Relaxed structures from a DFT study of interstitial O near the interface of SiO2 on the polar faces of 4H-SiC

They can include metastable forms and reference structures, such as a clean host or a free molecule. Learned potentials proposed many of the starting structures, and made any amorphous part.

A periodic cell (C91H8O64Si120, charge -2), relaxed in r2SCAN:
283
Lattice="11.0972 0 0 -0.4268 11.089 0 -0.8096 0.6209 25.9901" pbc="T T T"
C 4.065 4.641 0.482
C 4.934 1.635 0.625
C 3.172 7.623 0.608
C 10.847 0.108 0.741
C 7.961 1.038 0.729
C 1.886 2.383 0.735
C 0.974 5.299 0.723
C 6.167 6.854 0.67
C 8.269 9.021 0.677
C 2.316 10.558 0.734
C 10.016 3.049 0.775
C 7.036 3.885 0.767
C 9.185 6.062 0.808
C 0.18 8.283 0.778
C 5.304 9.813 0.756
Si 3.626 2.905 1.216
Si 2.756 5.855 1.17
Si 6.596 2.171 1.347
Si 5.743 5.127 1.287
Si 7.855 7.316 1.345
Si 4.886 8.078 1.311
Si 1.893 8.815 1.332
Si 7.029 10.316 1.269
Si 4.035 11.04 1.349
Si 1.458 0.662 1.367
Si 0.61 3.575 1.385
Si 8.739 4.314 1.392
Si -0.223 6.584 1.435
Si 9.975 9.492 1.356
Si 9.633 1.36 1.494
C 3.625 2.915 3.118
C 2.752 5.848 3.115
C 1.465 0.669 3.23
C 6.593 2.146 3.227
C 5.733 5.109 3.181
C 7.875 7.313 3.221
C 4.891 8.057 3.172
C 1.903 8.804 3.204
C 9.979 9.513 3.216
C 7.027 10.308 3.18
C 4.033 11.035 3.212
C 9.603 1.383 3.322
C 0.621 3.606 3.255
C 8.738 4.351 3.258
C -0.22 6.571 3.281
Si 3.187 1.198 3.826
Si 5.309 3.385 3.836
Si 2.344 4.13 3.818
Si 4.452 6.34 3.817
Si 6.59 8.565 3.831
Si 3.621 9.291 3.835
Si 6.158 0.423 3.874
Si 0.216 1.887 3.936
Si 8.298 2.625 3.895
Si 10.45 4.843 3.896
Si 7.44 5.591 3.853
Si 1.499 7.083 3.866
Si 9.581 7.803 3.883
Si 0.596 10.02 3.852
Si 8.72 10.745 3.895
C 3.204 1.272 5.665
C 5.324 3.388 5.736
C 2.342 4.146 5.729
C 7.445 5.592 5.744
C 4.464 6.327 5.721
C 6.606 8.555 5.73
C 3.681 9.233 5.669
C 0.52 10.004 5.685
C 6.149 0.411 5.756
C 0.208 1.889 5.799
C 8.295 2.628 5.771
C 10.445 4.851 5.771
C 1.498 7.095 5.751
C 9.576 7.796 5.765
C 8.703 10.754 5.774
Si 1.547 0.606 6.439
Si 9.591 1.392 6.385
Si 6.576 2.122 6.375
Si 3.614 2.909 6.366
Si 0.643 3.617 6.379
Si 8.732 4.357 6.372
Si 5.734 5.105 6.359
Si 2.755 5.865 6.378
Si -0.201 6.589 6.37
Si 7.87 7.322 6.362
Si 4.897 8.054 6.353
Si 1.93 8.9 6.427
Si 9.993 9.529 6.383
Si 6.994 10.283 6.392
Si 3.94 10.999 6.426
O 2.332 10.538 7.053
C 5.729 5.112 8.249
C 7.863 7.331 8.245
C 9.556 1.398 8.266
C 6.586 2.145 8.266
C 3.612 2.878 8.289
C 0.638 3.651 8.266
C 8.73 4.361 8.256
C 2.768 5.826 8.286
C -0.228 6.579 8.254
C 4.887 8.065 8.271
C 10.019 9.538 8.288
C 7.032 10.273 8.294
C 1.393 0.755 8.39
C 1.883 8.689 8.374
C 4.147 11.052 8.387
Si 6.997 3.862 8.839
Si 9.161 6.112 8.83
Si 2.332 10.528 8.829
Si 7.864 0.921 8.913
Si 1.892 2.422 8.947
Si 10.04 3.108 8.852
Si 4.032 4.596 8.914
Si 1.05 5.358 8.908
Si 6.16 6.836 8.888
Si 3.187 7.545 8.939
Si 0.193 8.285 8.925
Si 8.311 9.049 8.902
Si 5.333 9.788 8.946
Si -0.684 11.285 8.933
Si 4.901 1.66 8.961
C 10.051 3.096 10.725
C 6.987 3.851 10.702
C 9.161 6.119 10.69
C 7.871 0.924 10.84
C 4.039 4.612 10.838
C 1.05 5.351 10.835
C 6.168 6.828 10.8
C 0.179 8.297 10.826
C 8.295 9.045 10.813
C 2.324 10.528 10.811
C -0.685 11.271 10.835
C 4.88 1.666 10.901
C 1.91 2.426 10.864
C 3.203 7.562 10.855
C 5.317 9.773 10.86
Si 8.733 4.355 11.116
Si 1.477 0.671 11.408
Si 5.77 5.093 11.398
Si -0.26 6.567 11.412
Si 7.882 7.301 11.397
Si 1.898 8.813 11.416
Si 10.007 9.543 11.42
Si 9.582 1.425 11.463
Si 6.602 2.167 11.463
Si 3.601 2.908 11.516
Si 0.605 3.628 11.467
Si 2.766 5.846 11.466
Si 4.904 8.057 11.481
Si 7.019 10.278 11.454
Si 4.009 10.996 11.473
C 8.737 4.34 12.845
C 1.473 0.68 13.287
C 5.813 5.081 13.292
C -0.288 6.534 13.325
C 7.899 7.274 13.308
C 1.876 8.796 13.312
C 10.012 9.559 13.299
C 6.62 2.179 13.409
C 0.561 3.63 13.436
C 2.781 5.857 13.384
C 4.919 8.053 13.436
C 7.023 10.281 13.354
C 4.019 10.982 13.419
C 9.58 1.457 13.457
C 3.582 2.924 13.492
Si 7.634 5.441 13.815
Si 8.353 2.881 13.902
Si 10.193 4.796 13.872
Si 4.55 6.299 13.94
Si 1.42 7.075 13.912
Si 9.595 7.816 13.871
Si 0.619 10.046 13.9
Si 6.165 0.427 13.973
Si 3.162 1.147 13.975
Si 0.224 1.876 14.006
Si 5.346 3.412 13.98
Si 6.659 8.529 13.983
Si 3.554 9.22 14.04
Si 8.728 10.783 13.952
Si 2.246 4.194 14.058
C 8.715 4.412 15.171
H 1.261 7.144 15.361
O 9.533 7.946 15.511
O 6.056 0.427 15.599
O 2.959 1.03 15.617
O 5.51 3.621 15.623
O 4.78 6.162 15.581
O 6.984 8.569 15.627
O 0.671 10.211 15.558
O 8.731 10.529 15.595
O 0.424 1.662 15.681
O 1.997 4.475 15.687
O 3.326 8.95 15.672
Si 8.484 9.015 16.147
Si 1.531 0.547 16.231
H 8.693 4.456 16.257
Si 5.182 4.912 16.537
H 10.395 1.739 17.079
Si 2.4 5.133 17.112
O 2.441 6.749 17.128
Si 3.078 8.246 17.119
Si 6.214 0.753 17.15
O 7.439 1.792 17.325
O 3.881 4.572 17.444
O 6.272 5.281 17.675
O 8.747 8.971 17.722
O 4.879 1.468 17.753
O 4.54 8.176 17.799
O 1.223 11.507 17.839
O 10.014 1.545 17.95
O 6.067 10.419 17.895
O 2.095 9.103 18.088
O 1.495 4.582 18.341
Si 8.603 2.158 18.382
O 8.715 3.779 18.532
Si 5.568 9.071 18.647
O 8.94 6.489 18.712
Si 8.382 7.996 18.95
Si 1.474 10.328 18.946
O 6.771 8.073 19.065
Si 4.551 2.218 19.153
O 2.987 2.599 19.294
Si 5.876 5.041 19.266
O 5.481 3.486 19.439
Si 8.695 5.082 19.494
Si 1.877 3.705 19.661
H 4.83 5.938 19.745
O 0.057 10.013 19.65
O 8.16 1.451 19.772
O 4.831 9.546 19.992
O 0.521 2.999 20.202
O 7.222 5.234 20.151
O 2.492 10.676 20.183
O 4.965 1.158 20.292
O 9.039 8.592 20.288
O 9.799 4.878 20.649
Si 4.047 10.765 20.681
Si 10.088 9.695 20.823
O 2.432 4.655 20.882
Si 8.664 1.17 21.276
Si -0.521 3.609 21.3
O 9.255 10.995 21.307
O 9.512 2.484 21.72
O 1.037 6.699 21.74
O -0.232 9.028 22.075
O 7.341 0.934 22.195
Si 1.649 5.257 22.178
O 4.513 10.673 22.228
O 0.41 4.222 22.497
Si 0.189 7.636 22.76
Si 5.618 11.533 23.069
O 9.959 6.795 23.196
O 2.534 5.531 23.498
O 5.223 1.594 23.81
O 1.147 7.91 24.033
O 8.841 4.455 24.086
O 4.081 3.703 24.195
O 3.937 8.177 24.248
O 6.673 8.254 24.242
O 2.629 1.571 24.339
O 9.763 2.033 24.299
O 5.084 5.988 24.277
O 2.376 10.108 24.307
O 8.703 10.381 24.308
O 6.16 10.659 24.293
O -0.003 11.243 24.309
Si 9.586 5.875 24.474
Si 3.681 5.184 24.603
Si 4.071 2.211 24.744
Si 5.326 7.509 24.803
Si 2.445 8.558 24.761
Si 7.313 9.671 24.826
Si 1.497 11.315 24.892
Si 9.631 11.627 24.879
Si 8.802 3.12 25.046
O 7.449 2.139 25.314
O -0.094 5.676 25.276
O 8.531 6.753 25.343
H 0.986 3.023 25.631
H 6.263 4.492 25.663
H -0.65 8.848 25.674
H 4.467 10.448 25.655

A periodic cell (C91H8O64Si120, charge -2), relaxed in r2SCAN:
283
Lattice="11.0972 0 0 -0.4268 11.089 0 -0.8096 0.6209 25.9901" pbc="T T T"
C 4.062 4.633 0.483
C 4.935 1.641 0.619
C 3.169 7.624 0.609
C 7.964 1.034 0.728
C 1.888 2.38 0.749
C 7.042 3.88 0.742
C 0.969 5.298 0.708
C 6.158 6.86 0.676
C 8.275 9.024 0.692
C 2.318 10.561 0.737
C 10.852 0.108 0.754
C 10.018 3.047 0.771
C 9.174 6.06 0.787
C 0.179 8.287 0.777
C 5.305 9.816 0.761
Si 3.627 2.9 1.231
Si 2.752 5.85 1.163
Si 6.6 2.173 1.336
Si 5.75 5.119 1.269
Si 7.85 7.316 1.347
Si 4.878 8.085 1.324
Si 1.891 8.817 1.333
Si 7.031 10.316 1.274
Si 4.037 11.05 1.341
Si 1.463 0.659 1.379
Si 0.609 3.578 1.383
Si 8.738 4.312 1.381
Si -0.237 6.58 1.408
Si 9.985 9.495 1.378
Si 9.634 1.361 1.493
C 5.742 5.096 3.146
C 2.748 5.84 3.096
C 6.599 2.148 3.218
C 3.622 2.902 3.15
C 8.735 4.348 3.248
C -0.246 6.563 3.241
C 7.868 7.314 3.222
C 4.877 8.07 3.19
C 1.902 8.805 3.204
C 7.033 10.306 3.185
C 4.039 11.053 3.198
C 1.47 0.665 3.252
C 9.605 1.383 3.323
C 0.62 3.607 3.253
C 10 9.516 3.251
Si 5.314 3.385 3.834
Si 2.344 4.134 3.835
Si 7.437 5.588 3.847
Si 4.464 6.323 3.792
Si 1.471 7.064 3.821
Si 3.609 9.326 3.838
Si 6.17 0.427 3.854
Si 3.188 1.181 3.852
Si 0.215 1.893 3.923
Si 8.3 2.628 3.887
Si 10.443 4.843 3.885
Si 9.575 7.798 3.884
Si 6.58 8.563 3.852
Si 0.625 10.018 3.896
Si 8.726 10.744 3.902
C 4.524 6.271 5.633
C 6.181 0.424 5.747
C 5.323 3.364 5.735
C 2.347 4.143 5.735
C 7.456 5.585 5.739
C 1.393 7.044 5.655
C 6.571 8.558 5.739
C 3.628 9.399 5.673
C 3.184 1.191 5.754
C 0.204 1.898 5.794
C 8.3 2.627 5.767
C 10.435 4.837 5.763
C 9.565 7.805 5.765
C 0.63 10.02 5.779
C 8.723 10.751 5.779
Si 5.739 5.099 6.342
Si 1.485 0.655 6.4
Si 9.583 1.39 6.385
Si 6.59 2.132 6.375
Si 3.606 2.911 6.381
Si 0.655 3.638 6.378
Si 8.733 4.356 6.371
Si 2.784 5.94 6.415
Si -0.232 6.574 6.356
Si 7.845 7.332 6.361
Si 4.789 8.039 6.41
Si 1.976 8.729 6.426
Si 10.023 9.527 6.396
Si 7.006 10.261 6.392
Si 4.039 11.041 6.372
O 3.189 7.561 7.048
C 5.727 5.113 8.248
C 7.881 7.325 8.246
C 1.475 0.692 8.299
C 9.577 1.394 8.263
C 6.585 2.129 8.265
C 3.622 2.869 8.291
C 0.629 3.623 8.265
C 8.732 4.357 8.256
C -0.204 6.584 8.252
C 9.992 9.54 8.29
C 7.021 10.298 8.293
C 4.035 11.014 8.291
C 2.734 5.729 8.377
C 5.003 8.099 8.365
C 1.824 8.88 8.373
Si 6.989 3.864 8.839
Si 9.177 6.117 8.829
Si 3.191 7.567 8.823
Si 7.879 0.921 8.913
Si 4.882 1.639 8.933
Si 1.908 2.411 8.921
Si 10.038 3.105 8.851
Si 4.032 4.585 8.941
Si 1.048 5.329 8.935
Si 6.19 6.835 8.914
Si 0.18 8.317 8.925
Si 8.288 9.049 8.903
Si 5.33 9.793 8.946
Si 2.316 10.543 8.939
Si -0.662 11.266 8.908
C 10.05 3.095 10.724
C 6.988 3.848 10.702
C 9.162 6.119 10.691
C 7.88 0.924 10.838
C 1.908 2.416 10.845
C 6.176 6.819 10.821
C 3.192 7.57 10.833
C 0.179 8.292 10.826
C 8.29 9.047 10.814
C 2.331 10.54 10.837
C -0.666 11.274 10.814
C 4.883 1.652 10.88
C 4.05 4.603 10.858
C 1.038 5.343 10.855
C 5.311 9.799 10.86
Si 8.733 4.356 11.114
Si 1.474 0.681 11.425
Si 5.776 5.09 11.412
Si -0.262 6.562 11.42
Si 7.882 7.299 11.405
Si 1.904 8.794 11.417
Si 10.009 9.542 11.413
Si 9.588 1.426 11.456
Si 6.606 2.164 11.454
Si 3.604 2.903 11.509
Si 0.603 3.625 11.468
Si 2.768 5.856 11.451
Si 4.89 8.058 11.459
Si 7.018 10.282 11.455
Si 4.022 11.004 11.496
C 8.739 4.342 12.844
C 1.473 0.682 13.293
C 5.818 5.079 13.303
C -0.288 6.536 13.333
C 7.904 7.275 13.315
C 1.876 8.8 13.313
C 10.012 9.564 13.293
C 6.619 2.177 13.403
C 0.564 3.626 13.436
C 2.783 5.858 13.381
C 4.92 8.056 13.431
C 7.023 10.283 13.354
C 4.019 10.985 13.428
C 9.583 1.456 13.451
C 3.583 2.919 13.486
Si 7.637 5.441 13.82
Si 8.355 2.881 13.896
Si 10.196 4.795 13.873
Si 4.55 6.301 13.938
Si 1.424 7.075 13.911
Si 9.597 7.819 13.875
Si 0.618 10.045 13.902
Si 8.729 10.784 13.949
Si 6.168 0.428 13.977
Si 3.162 1.149 13.982
Si 0.222 1.877 14.01
Si 5.346 3.411 13.98
Si 6.658 8.529 13.982
Si 3.555 9.217 14.041
Si 2.249 4.197 14.053
C 8.72 4.404 15.17
H 1.267 7.15 15.361
O 9.539 7.958 15.514
O 6.059 0.432 15.602
O 2.956 1.033 15.622
O 5.502 3.615 15.624
O 4.778 6.162 15.581
O 6.985 8.574 15.627
O 0.669 10.212 15.559
O 8.732 10.535 15.592
O 0.42 1.661 15.684
O 2.001 4.474 15.684
O 3.325 8.951 15.674
Si 8.483 9.022 16.148
Si 1.528 0.547 16.235
H 8.7 4.443 16.257
Si 5.18 4.91 16.536
H 10.394 1.741 17.081
Si 2.4 5.132 17.11
O 2.439 6.749 17.13
Si 3.077 8.245 17.119
Si 6.213 0.757 17.154
O 7.438 1.795 17.33
O 3.88 4.573 17.446
O 6.272 5.277 17.673
O 8.744 8.977 17.723
O 4.878 1.473 17.755
O 4.541 8.175 17.798
O 1.221 11.506 17.843
O 6.062 10.422 17.898
O 10.014 1.547 17.952
O 2.098 9.104 18.091
O 1.493 4.581 18.337
Si 8.603 2.161 18.386
O 8.716 3.783 18.533
Si 5.565 9.072 18.648
O 8.94 6.493 18.713
Si 1.475 10.327 18.95
Si 8.381 8.001 18.95
O 6.769 8.076 19.066
Si 4.548 2.22 19.157
O 2.984 2.6 19.298
Si 5.874 5.043 19.265
O 5.477 3.489 19.446
Si 8.694 5.087 19.495
Si 1.875 3.708 19.66
H 4.829 5.943 19.741
O 0.058 10.011 19.652
O 8.161 1.454 19.777
O 4.827 9.544 19.993
O 7.22 5.238 20.149
O 0.518 3.004 20.202
O 2.491 10.676 20.188
O 4.964 1.158 20.293
O 9.035 8.597 20.29
O 9.797 4.882 20.651
Si 4.047 10.765 20.685
Si 10.088 9.697 20.825
O 2.43 4.66 20.879
Si 8.666 1.173 21.281
Si -0.522 3.614 21.302
O 9.259 11 21.31
O 9.513 2.488 21.724
O 1.038 6.705 21.74
O -0.235 9.03 22.078
O 7.345 0.935 22.201
Si 1.649 5.262 22.177
O 4.519 10.672 22.23
O 0.41 4.227 22.497
Si 0.187 7.637 22.761
Si 5.621 11.534 23.074
O 9.955 6.793 23.187
O 2.532 5.537 23.497
O 5.222 1.595 23.811
O 1.141 7.913 24.037
O 8.84 4.443 24.073
O 4.079 3.705 24.181
O 3.932 8.18 24.247
O 2.626 1.574 24.338
O 9.773 2.027 24.304
O 5.079 5.993 24.286
O 6.667 8.261 24.253
O 2.377 10.111 24.31
O 8.705 10.379 24.318
O 6.163 10.665 24.302
O -0.002 11.236 24.314
Si 9.577 5.868 24.459
Si 3.677 5.182 24.602
Si 4.069 2.216 24.738
Si 5.32 7.515 24.809
Si 2.441 8.56 24.764
Si 7.314 9.675 24.837
Si 1.498 11.317 24.895
Si 9.635 11.623 24.888
Si 8.806 3.115 25.042
O 7.457 2.128 25.311
O -0.104 5.668 25.263
O 8.508 6.737 25.32
H 0.994 3.012 25.645
H 6.278 4.477 25.639
H -0.657 8.874 25.672
H 4.471 10.448 25.66

A periodic cell (C91H8O64Si120), relaxed in r2SCAN:
283
Lattice="11.0972 0 0 -0.4268 11.089 0 -0.8096 0.6209 25.9901" pbc="T T T"
C 4.066 4.643 0.462
C 4.929 1.636 0.599
C 3.173 7.62 0.593
C 10.836 0.099 0.714
C 7.96 1.034 0.695
C 1.88 2.381 0.706
C 7.039 3.892 0.738
C 0.973 5.296 0.707
C 6.168 6.854 0.659
C 8.283 9.01 0.661
C 5.306 9.807 0.734
C 2.313 10.553 0.706
C 10.014 3.044 0.761
C 9.186 6.057 0.797
C 0.178 8.277 0.766
Si 2.756 5.851 1.143
Si 3.623 2.911 1.171
Si 7.041 10.307 1.215
Si 1.441 0.654 1.309
Si 6.597 2.178 1.292
Si 5.742 5.127 1.262
Si 7.858 7.311 1.326
Si 4.886 8.073 1.285
Si 1.889 8.81 1.293
Si 9.982 9.489 1.343
Si 4.033 11.036 1.301
Si 0.606 3.573 1.359
Si 8.74 4.31 1.371
Si -0.223 6.578 1.417
Si 9.629 1.356 1.465
C 3.62 2.924 3.081
C 2.752 5.844 3.105
C 7.05 10.295 3.13
C 1.438 0.661 3.176
C 6.599 2.161 3.176
C 0.62 3.604 3.242
C 8.738 4.35 3.247
C 5.732 5.107 3.169
C 7.879 7.312 3.212
C 4.89 8.056 3.165
C 1.894 8.796 3.179
C 10.002 9.513 3.231
C 4.034 11.034 3.184
C 9.597 1.382 3.305
C -0.22 6.566 3.273
Si 3.141 1.217 3.711
Si 6.211 0.433 3.758
Si 5.307 3.379 3.804
Si 2.342 4.126 3.799
Si 7.44 5.588 3.839
Si 4.452 6.334 3.802
Si 1.497 7.07 3.834
Si 6.595 8.565 3.803
Si 3.601 9.269 3.773
Si 0.621 10.026 3.841
Si 0.207 1.889 3.896
Si 8.296 2.627 3.872
Si 10.447 4.837 3.88
Si 9.584 7.799 3.872
Si 8.729 10.743 3.873
C 3.125 1.228 5.544
C 6.216 0.414 5.628
C 5.311 3.369 5.719
C 2.35 4.125 5.725
C 7.443 5.589 5.736
C 4.459 6.342 5.716
C 1.499 7.081 5.74
C 6.594 8.559 5.712
C 3.609 9.27 5.657
C 0.629 10.031 5.748
C 0.201 1.887 5.782
C 8.288 2.622 5.762
C 10.446 4.843 5.763
C 9.588 7.804 5.759
C 8.724 10.747 5.763
Si 4.022 11.049 5.915
Si 1.51 0.666 6.373
Si 9.578 1.389 6.38
Si 6.567 2.117 6.366
Si 3.615 2.864 6.363
Si 0.646 3.62 6.377
Si 8.727 4.352 6.368
Si 5.729 5.101 6.354
Si 2.767 5.844 6.377
Si -0.211 6.576 6.367
Si 7.867 7.322 6.355
Si 4.891 8.073 6.352
Si 1.919 8.815 6.377
Si 10.017 9.531 6.389
Si 7.007 10.271 6.37
O 4.21 0.327 7.437
C 5.726 5.102 8.245
C -0.209 6.58 8.248
C 7.863 7.33 8.237
C 1.51 0.661 8.301
C 9.578 1.387 8.261
C 6.562 2.104 8.273
C 3.623 2.866 8.305
C 0.651 3.62 8.263
C 8.73 4.351 8.25
C 2.762 5.844 8.284
C 4.888 8.069 8.265
C 1.925 8.814 8.289
C 10.02 9.536 8.281
C 7.009 10.278 8.282
C 4.044 11.01 8.745
Si 6.992 3.846 8.846
Si 9.163 6.111 8.833
Si 7.87 0.914 8.931
Si 1.921 2.393 8.947
Si 10.043 3.103 8.858
Si 4.028 4.602 8.927
Si 1.056 5.342 8.917
Si 6.163 6.824 8.891
Si 3.192 7.57 8.933
Si 0.206 8.3 8.907
Si 8.303 9.047 8.904
Si -0.652 11.271 8.913
Si 5.353 9.743 9.02
Si 4.899 1.697 9.114
Si 2.29 10.502 9.077
C 10.05 3.096 10.725
C 6.984 3.848 10.706
C 9.159 6.119 10.686
C 4.033 4.615 10.847
C 1.05 5.343 10.834
C 6.162 6.83 10.799
C 0.192 8.294 10.807
C 8.295 9.05 10.809
C -0.671 11.279 10.817
C 7.87 0.924 10.854
C 1.911 2.406 10.866
C 3.189 7.576 10.851
C 5.319 9.772 10.909
C 2.284 10.512 10.934
C 4.888 1.696 11.006
Si 8.731 4.356 11.124
Si 5.768 5.093 11.413
Si -0.261 6.561 11.414
Si 7.879 7.302 11.404
Si 10.013 9.546 11.417
Si 1.452 0.683 11.477
Si 9.584 1.429 11.475
Si 6.619 2.179 11.522
Si 0.603 3.623 11.48
Si 2.76 5.848 11.48
Si 4.899 8.052 11.513
Si 1.88 8.786 11.489
Si 7.028 10.281 11.488
Si 3.593 2.923 11.571
Si 4.014 11.005 11.554
C 8.736 4.338 12.852
C 1.466 0.688 13.329
C 5.812 5.08 13.3
C -0.29 6.537 13.319
C 7.897 7.275 13.306
C 10.015 9.563 13.292
C 6.632 2.182 13.449
C 0.56 3.632 13.441
C 2.777 5.859 13.391
C 1.867 8.784 13.359
C 7.026 10.282 13.372
C 9.584 1.458 13.464
C 3.574 2.932 13.525
C 4.915 8.049 13.453
C 4.016 10.98 13.466
Si 7.635 5.442 13.825
Si 8.361 2.886 13.928
Si 10.193 4.801 13.877
Si 1.411 7.062 13.945
Si 9.593 7.818 13.873
Si 0.611 10.047 13.936
Si 6.172 0.427 14.015
Si 3.158 1.153 14.019
Si 0.218 1.885 14.041
Si 5.349 3.417 14.012
Si 4.548 6.295 13.962
Si 6.661 8.526 14
Si 8.732 10.782 13.968
Si 2.239 4.201 14.085
Si 3.551 9.212 14.084
C 8.726 4.423 15.179
H 1.239 7.105 15.392
O 9.539 7.949 15.506
O 6.055 0.413 15.629
O 5.518 3.63 15.643
O 4.778 6.159 15.594
O 6.992 8.562 15.633
O 0.656 10.221 15.584
O 8.741 10.522 15.601
O 2.949 1.034 15.65
O 0.419 1.677 15.706
O 1.978 4.49 15.699
O 3.32 8.94 15.7
Si 8.49 9.01 16.165
Si 1.519 0.555 16.27
H 8.71 4.471 16.265
Si 5.177 4.916 16.567
H 10.407 1.764 17.123
Si 2.388 5.132 17.136
O 2.434 6.748 17.147
Si 6.224 0.744 17.184
Si 3.077 8.241 17.157
O 7.448 1.787 17.325
O 3.868 4.565 17.45
O 6.264 5.29 17.698
O 8.753 8.961 17.733
O 4.888 1.454 17.781
O 4.546 8.17 17.816
O 6.085 10.406 17.913
O 1.218 11.513 17.869
O 10.013 1.536 17.978
O 2.096 9.11 18.107
Si 8.601 2.16 18.395
O 1.482 4.568 18.352
O 8.715 3.781 18.527
O 8.945 6.485 18.715
Si 5.574 9.063 18.669
Si 8.386 7.988 18.966
Si 1.472 10.329 18.973
O 6.775 8.064 19.082
Si 4.555 2.213 19.178
O 2.991 2.594 19.303
Si 5.881 5.039 19.295
O 5.487 3.482 19.45
Si 8.702 5.08 19.498
Si 1.876 3.691 19.671
O 0.051 10.012 19.659
O 8.141 1.458 19.781
H 4.832 5.932 19.778
O 4.829 9.545 20.004
O 0.527 2.981 20.22
O 7.233 5.229 20.167
O 2.487 10.672 20.211
O 4.962 1.157 20.325
O 9.039 8.587 20.304
O 9.813 4.874 20.645
Si 4.044 10.759 20.699
Si 10.082 9.7 20.829
O 2.43 4.653 20.883
Si 8.66 1.174 21.278
Si -0.519 3.605 21.305
O 9.25 11 21.312
O 9.505 2.488 21.728
O 1.035 6.708 21.732
O -0.234 9.043 22.087
O 7.347 0.929 22.209
Si 1.642 5.263 22.167
O 4.515 10.655 22.246
O 0.406 4.23 22.505
Si 0.185 7.642 22.746
Si 5.623 11.523 23.067
O 9.954 6.802 23.187
O 2.529 5.547 23.489
O 5.23 1.587 23.812
O 1.136 7.906 24.035
O 8.835 4.459 24.075
O 4.073 3.704 24.175
O 3.939 8.168 24.239
O 6.679 8.243 24.228
O 2.621 1.569 24.316
O 9.775 2.034 24.288
O 5.093 5.98 24.269
O 2.385 10.101 24.29
O 8.707 10.367 24.284
O 6.163 10.656 24.307
O -0.006 11.23 24.29
Si 9.586 5.878 24.453
Si 3.681 5.187 24.572
Si 4.064 2.209 24.709
Si 2.443 8.549 24.735
Si 5.331 7.503 24.78
Si 7.322 9.658 24.8
Si 9.626 11.618 24.843
Si 1.497 11.307 24.854
Si 8.806 3.12 25.019
O 7.456 2.136 25.29
O -0.098 5.667 25.267
O 8.537 6.755 25.337
H 0.974 3.031 25.602
H 6.272 4.522 25.634
H 4.464 10.431 25.632
H -0.666 8.842 25.661
